Calculated properties

Q: What does PBE0-D3(BJ)//ωB97X-D3(BJ) give for the gas-phase dissociation AlCl2(dmae) → AlCl2 + dmae (dmae: 2-dimethylaminoethoxo) (remark: not checked against measurements)?
A: The energy required to break the bond at T = 0 K is 5.80 eV.

Task: estimate the ωB97M-V//ωB97X-D3(BJ) result for gaseous VO⁻ (anion of: vanadium monoxide).
Answer: ground state multiplicity M 3